DFT results

We ran HSE06 on triclinic Bi₈In₃RuTa₄O₂₇F (P1, No. 1) and found that its calculated energy band gap is 1.57 eV. When rhombohedral Ga₇Ge₉Te₈ (R3m, No. 160) is calculated with LDA, the elastic shear modulus is 22 GPa and the Young's modulus of elasticity is 54 GPa. We ran r²SCAN+rVV10 on orthorhombic Ba₂ZnSe₃ (Pnma, No. 62) and found that its average volume per atom is 29.5 Å3/atom. When the (01-18) surface of LiNbSeS (R3m) is calculated with r²SCAN+rVV10, the E_surf is 1.16 J/m².